Computed values

Within r2SCAN+rVV10, the reaction Sn-O + HF → Sn-F + H-O of one molecule with one Sn-O bond in amorphous ZnSnO3 (at one 2.04 Å bond picked as typical, with the attacked Sn bonded to 6 O, and the leaving O to 2 Sn and 1 Zn at angles of 127° and 128° to the bond, in the product) (remark: a learned potential made the glass; other bonds change too; the molecule falls apart with no barrier; the attacked bond doesn't fully break) is found to have an atoms-in-molecules (AIM) charge on the Sn undergoing attack of 2.55 e, a net Bader charge on the departing O of -1.32 e, a Bader charge of the fluorine from the molecule of -0.78 e and a Bader charge q(H) of the transferred atom of 0.64 e.